Calculated properties

r²SCAN predicts that an O vacancy holding one H (charge -1; with two electrons trapped on metals) in a-In–Ga–Zn–O with cation ratio In:Ga:Zn = 4:2:3 (remark: not checked against measurements; a learned potential made the glass; without the cell's charged background, about 0.2 eV higher per unit of positive charge; with the core hole its sign may differ; most sites may ionize in a larger cell; some sites include a lasting rearrangement of the glass; most sites are probably less stable than at charge +1) has an O 1s core-level shift ΔEB in the initial-state approximation, averaged over all O within 4 Å of the defect and referenced to those atoms without the defect (mean value for 15 sites) of -0.04 eV, a minimum over 15 defect sites of the mean initial-state O 1s core-level binding-energy shift of O atoms within 4 Å of the defect, relative to the same atoms without the defect of -0.15 eV and a ΔBE(O 1s) (initial state, with defect minus without for the same atoms, mean over O at r ≤ 4 Å from the defect, max over 15 sites) of 0.13 eV.
r²SCAN predicts that an O atom (bonded to 2 In, 1 Ga and 1 Zn; 2.85 Å from the defect) at an O vacancy holding two H (charge 0; as two H on metals; the missing O was bonded to 2 In and 1 Ga; nearest metals Ga at 1.9 Å, In at 2.0 Å, In at 2.5 Å, Zn at 3.1 Å and Ga at 3.4 Å) in a-InGaZnO₄ obtained at a quenching rate of 3 K ps⁻¹ (remark: not checked against measurements; a learned potential made the glass; with the core hole its sign may differ) has an O 1s XPS binding energy shift (initial-state approximation) referenced to the mean of all O sites in the defect-free film of -0.04 eV and an initial-state chemical shift of the O 1s XPS binding energy from the same atom's defect-free value of -0.22 eV.
r²SCAN gives an O atom (bonded to 3 In and 1 Zn; 3.37 Å from the defect) at interstitial H (charge -1; as H on metal; nearest metals In at 1.7 Å, Zn at 2.3 Å, Ga at 3.0 Å, In at 3.4 Å and In at 3.4 Å) in a-In–Ga–Zn–O with cation ratio In:Ga:Zn = 2:1:1 (remark: not checked against measurements; a learned potential made the glass; usually not the lowest form at this charge; without the cell's charged background, about 0.2 eV higher per unit of positive charge; with the core hole its sign may differ) an O 1s XPS binding energy shift (initial-state approximation) referenced to the mean of all O sites in the defect-free film of -0.67 eV and an initial-state chemical shift of the O 1s XPS binding energy from the same atom's defect-free value of -0.21 eV.
r²SCAN predicts that an O atom (bonded to 1 In, 1 Ga and 2 Zn; 2.76 Å from the defect) at interstitial H (charge +1; as a hydroxyl; nearest metals Zn at 2.3 Å, Zn at 2.4 Å, In at 2.6 Å, In at 2.6 Å and In at 2.8 Å) in a-In–Ga–Zn–O with cation ratio In:Ga:Zn = 3:1:2 (remark: not checked against measurements; a learned potential made the glass; without the cell's charged background, about 0.2 eV higher per unit of positive charge; with the core hole its sign may differ) has an O 1s XPS binding energy shift (initial-state approximation) referenced to the mean of all O sites in the defect-free film of 0.64 eV and an initial-state chemical shift of the O 1s XPS binding energy from the same atom's defect-free value of 0.17 eV.
PBEsol on r²SCAN geometries gives the model's only O atom bonded to three Hf and two W in the monoclinic HfO2(010) in a stack of monoclinic HfO2(010) between W(110) electrodes (remark: atoms' shifts narrowly missed their lab check; one small model of the interface; the shift's zero is unsure by a few tenths of an eV) an initial-state O 1s binding-energy shift (relative to the mean line 3 to 5.5 Å from the metal in the monoclinic HfO2(010)) of 0.87 eV.
r²SCAN predicts that an O atom (bonded to 2 In and 2 Zn; 2.73 Å from the defect) at interstitial H (charge -1; as H on metal; nearest metals Zn at 1.7 Å, In at 1.8 Å, Zn at 2.7 Å, Zn at 2.8 Å and Zn at 2.8 Å) in amorphous In-Zn oxide (In:Zn = 1:1) (remark: not checked against measurements; a learned potential made the glass; usually not the lowest form at this charge; without the cell's charged background, about 0.2 eV higher per unit of positive charge; with the core hole its sign may differ) has an O 1s XPS binding energy shift (initial-state approximation) referenced to the mean of all O sites in the defect-free film of -0.09 eV and an initial-state chemical shift of the O 1s XPS binding energy from the same atom's defect-free value of -0.10 eV.
r²SCAN predicts that an O atom (bonded to 3 Ga; 3.73 Å from the defect) at an O vacancy holding one H (charge +1; as H on metal; the missing O was bonded to 1 In and 2 Ga; nearest metals Ga at 2.0 Å, In at 2.0 Å, Ga at 2.4 Å, Ga at 3.5 Å and Zn at 3.5 Å) in a-In–Ga–Zn–O with cation ratio In:Ga:Zn = 2:3:1 (remark: not checked against measurements; a learned potential made the glass; without the cell's charged background, about 0.2 eV higher per unit of positive charge; with the core hole its sign may differ) has an O 1s XPS binding energy shift (initial-state approximation) referenced to the mean of all O sites in the defect-free film of -0.81 eV and an initial-state chemical shift of the O 1s XPS binding energy from the same atom's defect-free value of 0.02 eV.
r²SCAN predicts that an O atom (bonded to 3 Ga; 3.01 Å from the defect) at interstitial H (charge +1; as a hydroxyl; nearest metals Ga at 2.4 Å, Ga at 2.6 Å, Ga at 2.6 Å, Ga at 3.1 Å and Ga at 3.4 Å) in amorphous Ga₂O₃ (remark: not checked against measurements; a learned potential made the glass; includes a lasting rearrangement of the glass; without the cell's charged background, about 0.2 eV higher per unit of positive charge; with the core hole its sign may differ) has an O 1s XPS binding energy shift (initial-state approximation) referenced to the mean of all O sites in the defect-free film of 0.46 eV and an initial-state chemical shift of the O 1s XPS binding energy from the same atom's defect-free value of 0.34 eV.
r²SCAN predicts that an O atom (bonded to 1 In and 3 Zn; 2.77 Å from the defect) at interstitial H (charge +1; as a hydroxyl; nearest metals Zn at 2.5 Å, Zn at 2.5 Å, Zn at 2.6 Å, Zn at 2.6 Å and Zn at 2.6 Å) in amorphous indium-zinc oxide (1:3 In:Zn) (remark: not checked against measurements; a learned potential made the glass; includes a lasting rearrangement of the glass; without the cell's charged background, about 0.2 eV higher per unit of positive charge; with the core hole its sign may differ) has an O 1s XPS binding energy shift (initial-state approximation) referenced to the mean of all O sites in the defect-free film of -0.30 eV and an initial-state chemical shift of the O 1s XPS binding energy from the same atom's defect-free value of -0.15 eV.
r²SCAN gives an O atom (bonded to 2 Ga and 1 Zn; 3.56 Å from the defect) at interstitial H (charge -1; as H on metal; nearest metals Ga at 1.6 Å, Ga at 2.2 Å, Ga at 3.0 Å, Zn at 3.1 Å and Zn at 3.3 Å) in amorphous gallium-zinc oxide (1:1 Ga:Zn) (remark: not checked against measurements; a learned potential made the glass; usually not the lowest form at this charge; without the cell's charged background, about 0.2 eV higher per unit of positive charge; with the core hole its sign may differ) an O 1s XPS binding energy shift (initial-state approximation) referenced to the mean of all O sites in the defect-free film of 0.31 eV and an initial-state chemical shift of the O 1s XPS binding energy from the same atom's defect-free value of 0.02 eV.
r²SCAN predicts that an O atom (bonded to 3 In and 1 Zn; 2.45 Å from the defect) at an O vacancy holding one H (charge +1; as H on metal; the missing O was bonded to 2 In and 2 Zn; nearest metals In at 2.1 Å, In at 2.3 Å, Zn at 2.5 Å, Zn at 3.1 Å and In at 3.7 Å) in amorphous In-Ga-Zn oxide (In:Ga:Zn = 2:1:2) (remark: not checked against measurements; a learned potential made the glass; without the cell's charged background, about 0.2 eV higher per unit of positive charge; with the core hole its sign may differ) has an O 1s XPS binding energy shift (initial-state approximation) referenced to the mean of all O sites in the defect-free film of 0.26 eV and an initial-state chemical shift of the O 1s XPS binding energy from the same atom's defect-free value of 0.16 eV.
r²SCAN gives an O atom (bonded to 1 In, 1 Ga and 1 Zn; 3.84 Å from the defect) at an O vacancy (charge 0; the missing O was bonded to 1 Ga and 2 Zn; nearest metals Ga at 1.5 Å, Zn at 1.7 Å, Zn at 1.7 Å, Zn at 3.4 Å and Zn at 3.4 Å) in a-In–Ga–Zn–O with cation ratio In:Ga:Zn = 1:1:4 (remark: not checked against measurements; a learned potential made the glass; with the core hole its sign may differ) an O 1s XPS binding energy shift (initial-state approximation) referenced to the mean of all O sites in the defect-free film of -0.25 eV and an initial-state chemical shift of the O 1s XPS binding energy from the same atom's defect-free value of -0.04 eV.
r²SCAN predicts that an O atom (bonded to 2 In, 1 Ga and 1 Zn; 2.55 Å from the defect) at an O vacancy holding two H (charge 0; as two H on metals; the missing O was bonded to 3 In and 1 Ga; nearest metals In at 2.2 Å, In at 2.2 Å, In at 2.2 Å, Ga at 2.3 Å and In at 3.1 Å) in amorphous In-Ga-Zn oxide (In:Ga:Zn = 4:1:1) (remark: not checked against measurements; a learned potential made the glass; with the core hole its sign may differ) has an O 1s XPS binding energy shift (initial-state approximation) referenced to the mean of all O sites in the defect-free film of 0.07 eV and an initial-state chemical shift of the O 1s XPS binding energy from the same atom's defect-free value of 0.24 eV.
r²SCAN predicts that an O atom (bonded to 2 In and 2 Zn; 3.37 Å from the defect) at an O vacancy (charge 0; the missing O was bonded to 2 In and 1 Zn; nearest metals In at 1.4 Å, In at 2.1 Å, Zn at 2.2 Å, In at 3.2 Å and Zn at 3.3 Å) in amorphous In-Ga-Zn oxide (In:Ga:Zn = 5:1:3) (remark: not checked against measurements; a learned potential made the glass; with the core hole its sign may differ) has an O 1s XPS binding energy shift (initial-state approximation) referenced to the mean of all O sites in the defect-free film of 0.22 eV and an initial-state chemical shift of the O 1s XPS binding energy from the same atom's defect-free value of 0.03 eV.
r²SCAN predicts that an O atom (neighbours In at 2.09 Å (which has 5 O), In at 2.12 Å (5 O), In at 2.12 Å (5 O); 2.35 Å from the defect) at an O vacancy (charge 0; the missing O was bonded to 3 In and 1 Ga; nearest metals In at 1.7 Å, Ga at 1.7 Å, In at 2.6 Å, In at 2.8 Å and In at 3.5 Å) in a-In–Ga–Zn–O with cation ratio In:Ga:Zn = 3:1:1 (remark: not checked against measurements; a learned potential made the glass; with the core hole its sign may differ) has an O 1s XPS binding energy shift (initial-state approximation) referenced to the mean of all O sites in the defect-free film of 0.11 eV and an initial-state chemical shift of the O 1s XPS binding energy from the same atom's defect-free value of 0.51 eV.
r²SCAN gives an O atom (bonded to 1 In, 1 Ga and 1 Zn; 3.21 Å from the defect) at an O vacancy holding one H (charge -1; as H on metal; the missing O was bonded to 1 Ga and 3 Zn; nearest metals Ga at 1.8 Å, Zn at 1.9 Å, Zn at 2.2 Å, Zn at 2.6 Å and Zn at 3.3 Å) in amorphous In-Ga-Zn oxide (In:Ga:Zn = 1:3:6) (remark: not checked against measurements; a learned potential made the glass; metals trap two of the electrons, and in HSE06 such forms are almost never as stable as charge +1; without the cell's charged background, about 0.2 eV higher per unit of positive charge; with the core hole its sign may differ) an O 1s XPS binding energy shift (initial-state approximation) referenced to the mean of all O sites in the defect-free film of -0.36 eV and an initial-state chemical shift of the O 1s XPS binding energy from the same atom's defect-free value of 0.09 eV.
r²SCAN predicts that an O atom (neighbours Ga at 1.83 Å (which has 4 O), Ga at 1.83 Å (4 O), Zn at 1.90 Å (4 O)) in a-In–Ga–Zn–O with cation ratio In:Ga:Zn = 1:4:1 (defect-free, quenched sample 1) (remark: not checked against measurements; a learned potential made the glass) has an O 1s XPS binding energy shift (initial-state approximation) referenced to the mean of all O sites in the defect-free film of 0.23 eV.
r²SCAN predicts that an O atom (bonded to 1 In and 2 Ga; 3.42 Å from the defect) at an O vacancy (charge +2; the missing O was bonded to 1 In, 1 Ga and 2 Zn; nearest metals Zn at 2.4 Å, In at 2.4 Å, Zn at 2.6 Å, Ga at 2.8 Å and Ga at 3.6 Å) in a-In–Ga–Zn–O with cation ratio In:Ga:Zn = 1:1:2 (remark: not checked against measurements; a learned potential made the glass; includes a lasting rearrangement of the glass; without the cell's charged background, about 0.2 eV higher per unit of positive charge; with the core hole its sign may differ) has an O 1s XPS binding energy shift (initial-state approximation) referenced to the mean of all O sites in the defect-free film of 0.14 eV and an initial-state chemical shift of the O 1s XPS binding energy from the same atom's defect-free value of 0.55 eV.
r²SCAN predicts that an O atom (bonded to 2 In and 1 Zn; 1.82 Å from the defect) at interstitial H (charge -1; as a hydroxyl; nearest metals In at 2.6 Å, Zn at 2.6 Å, In at 2.7 Å, Zn at 2.7 Å and In at 2.8 Å) in amorphous In-Ga-Zn oxide (In:Ga:Zn = 5:1:6) (remark: not checked against measurements; a learned potential made the glass; the structure isn't a minimum in HSE06; it may ionize in a larger cell; metals trap two of the electrons, and in HSE06 such forms are almost never as stable as charge +1; without the cell's charged background, about 0.2 eV higher per unit of positive charge; with the core hole its sign may differ) has an O 1s XPS binding energy shift (initial-state approximation) referenced to the mean of all O sites in the defect-free film of -0.32 eV and an initial-state chemical shift of the O 1s XPS binding energy from the same atom's defect-free value of 0.01 eV.
r²SCAN predicts that an O atom (bonded to 1 In and 3 Zn; 3.26 Å from the defect) at interstitial H (charge +1; as a hydroxyl; nearest metals Zn at 2.4 Å, Zn at 2.5 Å, Zn at 2.5 Å, Zn at 2.6 Å and Zn at 2.7 Å) in amorphous In-Zn oxide (In:Zn = 1:5) (remark: not checked against measurements; a learned potential made the glass; includes a lasting rearrangement of the glass; without the cell's charged background, about 0.2 eV higher per unit of positive charge; with the core hole its sign may differ) has an O 1s XPS binding energy shift (initial-state approximation) referenced to the mean of all O sites in the defect-free film of -0.11 eV and an initial-state chemical shift of the O 1s XPS binding energy from the same atom's defect-free value of 0.09 eV.